Computed values

Formula, Symmetry, Method, Result
Zr5AlPb2, I4/mcm, DFT (r2SCAN), mean net atomic charge of Zr from Bader analysis 0.94 e; mean net atomic charge of Al from Bader analysis -1.36 e; mean net atomic charge of Pb from Bader analysis -1.66 e
As1 Ca2 H1, "P4/nmm, no. 129", DFT (r2SCAN), mean net atomic charge of Ca from Bader analysis 1.41 e; mean net atomic charge of As from Bader analysis -2.04 e; mean net atomic charge of H from Bader analysis -0.77 e
Ir2 Y2 Zn1, "C2/c, no. 15", DFT (r2SCAN), mean net atomic charge of Y from Bader analysis 1.68 e; mean net atomic charge of Ir from Bader analysis -1.67 e; mean net atomic charge of Zn from Bader analysis -0.03 e
Mo1 Zn7, "Fm-3m, no. 225", DFT (r2SCAN), mean net atomic charge of Mo from Bader analysis 0.15 e; mean net atomic charge of Zn from Bader analysis -0.02 e
Mg1 N1 Zr3, "Pm-3m, no. 221", DFT (r2SCAN), mean net atomic charge of Mg from Bader analysis 1.43 e; mean net atomic charge of Zr from Bader analysis 0.28 e; mean net atomic charge of N from Bader analysis -2.26 e
Al6 Fe6 Sc1, "Immm, no. 71", DFT (r2SCAN), mean net atomic charge of Sc from Bader analysis 1.52 e; mean net atomic charge of Fe from Bader analysis -1.31 e; mean net atomic charge of Al from Bader analysis 1.05 e
Nb2PdSe4S2, C2/m, r2SCAN+rVV10, mean net atomic charge of Pd from Bader analysis 0.19 e; mean net atomic charge of Nb from Bader analysis 1.74 e; mean net atomic charge of Se from Bader analysis -0.57 e; mean net atomic charge of S from Bader analysis -0.70 e
V2MoRh, P4/mmm, DFT (r2SCAN), mean net atomic charge of V from Bader analysis 0.89 e; mean net atomic charge of Mo from Bader analysis -0.58 e; mean net atomic charge of Rh from Bader analysis -1.20 e
Au1 Ba2 Pt3 Sb4, "P-4m2, no. 115", r2SCAN+rVV10, mean net atomic charge of Ba from Bader analysis 1.30 e; mean net atomic charge of Pt from Bader analysis -1.02 e; mean net atomic charge of Au from Bader analysis -0.63 e; mean net atomic charge of Sb from Bader analysis 0.27 e
TeSe, P212121, r2SCAN+rVV10, mean net atomic charge of Te from Bader analysis 0.35 e; mean net atomic charge of Se from Bader analysis -0.35 e
C8H9N3O2S2, "P-1, no. 2", r2SCAN+rVV10, mean net atomic charge of C from Bader analysis 0.33 e; mean net atomic charge of H from Bader analysis 0.10 e; mean net atomic charge of O from Bader analysis -1.39 e; mean net atomic charge of N from Bader analysis -1.39 e; mean net atomic charge of S from Bader analysis 1.69 e
Ba2 Ni1 Rh1 Sn4, "Amm2, no. 38", DFT (r2SCAN), mean net atomic charge of Ba from Bader analysis 1.21 e; mean net atomic charge of Ni from Bader analysis -0.57 e; mean net atomic charge of Rh from Bader analysis -1.02 e; mean net atomic charge of Sn from Bader analysis -0.21 e
MgAl2O4 spinel, -, DFT (r2SCAN), mean net atomic charge of Mg from Bader analysis 1.74 e; mean net atomic charge of Al from Bader analysis 2.59 e; mean net atomic charge of O from Bader analysis -1.73 e
Al1 B12 H12, "P-1, no. 2", r2SCAN+rVV10, mean net atomic charge of Al from Bader analysis 1.74 e; mean net atomic charge of B from Bader analysis 0.49 e; mean net atomic charge of H from Bader analysis -0.64 e
C6H9Cl3N2O5Sn, "P-1, no. 2", r2SCAN+rVV10, mean net atomic charge of N from Bader analysis -1.34 e; mean net atomic charge of H from Bader analysis 0.32 e; mean net atomic charge of Sn from Bader analysis 2.37 e; mean net atomic charge of C from Bader analysis 0.91 e; mean net atomic charge of O from Bader analysis -1.25 e; mean net atomic charge of Cl from Bader analysis -0.61 e
F6 Rb4 Sr1, "R-3c, no. 167", DFT (r2SCAN), mean net atomic charge of Rb from Bader analysis 0.89 e; mean net atomic charge of Sr from Bader analysis 1.66 e; mean net atomic charge of F from Bader analysis -0.87 e